Crystal & Space group & System & measured & Functional & Remark & Result \\
\hline
Nb2S2SeTe & P3m1 & - & - & r2SCAN & - & density of states N(E) averaged over approximately E$_{F}$ ± 0.2 eV 0.953 states/eV per atom \\
CdAl & Pm$\bar{3}$m & - & - & LDA & - & density of states N(E) averaged over approximately E$_{F}$ ± 0.2 eV 0.416 states/eV per atom \\
MoReTe$_{4}$ & P$\bar{6}$m2 & - & - & r2SCAN & - & density of states N(E) averaged over approximately E$_{F}$ ± 0.2 eV 0.572 states/eV per atom \\
Mn3Sn & P63/mmc & - & - & PBEsol & doubtful & density of states N(E) averaged over approximately E$_{F}$ ± 0.2 eV 0.959 states/eV per atom; electron spin polarization in an energy window around E$_{F}$ 17.29 % \\
GaVS$_{4}$ & Cmmm & under 10 GPa & - & r2SCAN & - & density of states N(E) averaged over approximately E$_{F}$ ± 0.2 eV 0.323 states/eV per atom \\
silver indium telluride & R3m & (11$\bar{2}$0) in-plane biaxial strain of -2.4% & - & PBE & - & density of states N(E) averaged over approximately E$_{F}$ ± 0.2 eV 0.444 states/eV per atom; average electron speed at the Fermi level 6.285 10⁵ m/s \\
Mn$_{6}$IrPt & P$\bar{6}$m2 & - & - & r2SCAN & - & density of states N(E) averaged over approximately E$_{F}$ ± 0.2 eV 0.717 states/eV per atom \\
Pd$_{2}$InSb & Pmma & (010) in-plane biaxial strain of +2% & - & PBE & - & density of states N(E) averaged over approximately E$_{F}$ ± 0.2 eV 0.497 states/eV per atom; strain energy per atom 5.181 meV per atom; mean in-plane stress σ$_{∥}$ (positive = tensile) 1.796 GPa \\
ordered TiSi$_{0.5}$Ge$_{0.5}$ & Immm & - & - & AM05 & - & density of states N(E) averaged over approximately E$_{F}$ ± 0.2 eV 0.613 states/eV per atom; average electron speed at the Fermi level 3.659 10⁵ m/s \\
ordered In$_{0.5}$Ga$_{0.5}$P & R$\bar{3}$m & - & - & LDA & - & density of states N(E) averaged over approximately E$_{F}$ ± 0.2 eV 0.517 states/eV per atom; average electron speed at the Fermi level 7.414 10⁵ m/s \\
ZrTiC2 & Pmmn & - & - & optB88-vdW & - & density of states N(E) averaged over approximately E$_{F}$ ± 0.2 eV 0.168 states/eV per atom \\
Sn$_{2}$SiC & Cm & - & - & r2SCAN & - & density of states N(E) averaged over approximately E$_{F}$ ± 0.2 eV 0.296 states/eV per atom \\
V2H & C222 & -2.4% biaxial strain in the (100) plane & - & LAK & - & density of states N(E) averaged over approximately E$_{F}$ ± 0.2 eV 0.594 states/eV per atom; average electron speed at the Fermi level 3.443 10⁵ m/s \\
Pb$_{2}$FeNbO$_{6}$ & P4/mmm & -1% strain applied along the [001] axis & unstrained PbFe0.5Nb0.5O3 (alloy, rhombohedral perovskite, R3): ordered moment 2.55 μB (polycrystal, for Fe, 4.2 K, neutron diffraction) & PBE & not the ground state & density of states N(E) averaged over approximately E$_{F}$ ± 0.2 eV 0.283 states/eV per atom; electron spin polarization in an energy window around E$_{F}$ -44.25 %; maximum spin magnetic moment on a single atom 3.430 μB; strain energy per atom 0.614 meV per atom; uniaxial stress (tension positive) -1.168 GPa \\
NiPdSi & F$\bar{4}$3m & - & - & PBE & - & density of states N(E) averaged over approximately E$_{F}$ ± 0.2 eV 0.655 states/eV per atom; average electron speed at the Fermi level 4.751 10⁵ m/s \\
HfTi$_{2}$ZrN$_{4}$ & P3m1 & under 4.5 GPa & - & revTPSS & - & density of states N(E) averaged over approximately E$_{F}$ ± 0.2 eV 0.327 states/eV per atom \\
PtCoSi2 & Pmc21 & +2.4% uniaxial strain along [100], other dimensions held & - & PBEsol & - & density of states N(E) averaged over approximately E$_{F}$ ± 0.2 eV 0.209 states/eV per atom \\
NbCrN$_{2}$ & P4/mmm & - & - & PBEsol & - & density of states N(E) averaged over approximately E$_{F}$ ± 0.2 eV 0.452 states/eV per atom; average electron speed at the Fermi level 5.954 10⁵ m/s; electron spin polarization in an energy window around E$_{F}$ 2.65 %; maximum spin magnetic moment on a single atom 2.370 μB \\
TiZrPTe$_{2}$ & - & atomically thin sheet & - & rev-vdW-DF2 & - & density of states N(E) averaged over approximately E$_{F}$ ± 0.2 eV 0.437 states/eV per atom \\
SnMoS$_{4}$ & P2/m & - & - & LDA & - & density of states N(E) averaged over approximately E$_{F}$ ± 0.2 eV 0.402 states/eV per atom \\
Cu$_{6}$ZnGe & P$\bar{6}$m2 & (0001) in-plane biaxial strain of +0.8% & - & PBEsol & - & density of states N(E) averaged over approximately E$_{F}$ ± 0.2 eV 0.312 states/eV per atom; strain energy per atom 1.278 meV per atom; mean in-plane stress σ$_{∥}$ (positive = tensile) 2.155 GPa \\
Hf$_{2}$NbTaSi$_{4}$ & Pmmm & under 12 GPa & - & PBE & - & density of states N(E) averaged over approximately E$_{F}$ ± 0.2 eV 0.478 states/eV per atom \\
Si$_{2}$CGe & P$\bar{4}$m2 & - & - & r2SCAN & - & density of states N(E) averaged over approximately E$_{F}$ ± 0.2 eV 0.111 states/eV per atom \\
ordered Sn$_{0.25}$Si$_{0.25}$Ge$_{0.5}$ & R3m & (0001) in-plane biaxial strain of -0.8% & - & LDA & - & density of states N(E) averaged over approximately E$_{F}$ ± 0.2 eV 0.075 states/eV per atom; strain energy per atom 1.653 meV per atom; mean in-plane stress σ$_{∥}$ (positive = tensile) -1.227 GPa \\
Li2AgAl & F-43m & - & - & PBEsol & - & density of states N(E) averaged over approximately E$_{F}$ ± 0.2 eV 0.321 states/eV per atom; average electron speed at the Fermi level 9.952 10⁵ m/s; arithmetic mean of the Voigt and Reuss shear moduli 30.63 GPa; E$_{Hill}$ 77.64 GPa; elastic tensor component C$_{11}$ 73.88 GPa; elastic tensor component C$_{12}$ 46.55 GPa \\
Fe$_{2}$RhNi$_{5}$ & Pmmm & - & - & PBE & - & density of states N(E) averaged over approximately E$_{F}$ ± 0.2 eV 0.724 states/eV per atom; electron spin polarization in an energy window around E$_{F}$ -43.70 %; maximum spin magnetic moment on a single atom 2.952 μB \\
TiS2 & P-3m1 & +3% biaxial strain in the (0001) plane, other dimensions held & - & LDA (VWN) & doubtful & density of states N(E) averaged over approximately E$_{F}$ ± 0.2 eV 0.168 states/eV per atom \\
TaWS$_{2}$Se$_{2}$ & P$\bar{6}$m2 & (0001)-plane biaxial strain: +3%, cell clamped out of plane & - & optB88-vdW & - & density of states N(E) averaged over approximately E$_{F}$ ± 0.2 eV 0.481 states/eV per atom; strain energy per atom 26.26 meV per atom; mean in-plane stress σ$_{∥}$ (positive = tensile) 6.399 GPa \\
ordered W$_{0.5}$Mo$_{0.5}$ & R3 & (10$\bar{1}$0) in-plane biaxial strain of -1.2% & - & PBEsol & - & density of states N(E) averaged over approximately E$_{F}$ ± 0.2 eV 0.512 states/eV per atom; strain energy per atom 6.515 meV per atom; mean in-plane stress σ$_{∥}$ (positive = tensile) -5.264 GPa \\
CdPbSbCl & P3m1 & - & - & r2SCAN+rVV10 & - & density of states N(E) averaged over approximately E$_{F}$ ± 0.2 eV 0.314 states/eV per atom \\
RbKRhF$_{6}$ & F$\bar{4}$3m & -1.5% strain applied along the [001] axis & - & PBEsol & - & density of states N(E) averaged over approximately E$_{F}$ ± 0.2 eV 0.798 states/eV per atom; electron spin polarization in an energy window around E$_{F}$ -99.35 %; maximum spin magnetic moment on a single atom 0.684 μB \\
W2MoGeSi5 & Cm & +3% biaxial strain in the (001) plane & - & PBEsol & - & density of states N(E) averaged over approximately E$_{F}$ ± 0.2 eV 0.141 states/eV per atom; strain energy per atom 38.82 meV per atom; mean in-plane stress σ$_{∥}$ (positive = tensile) 14.12 GPa \\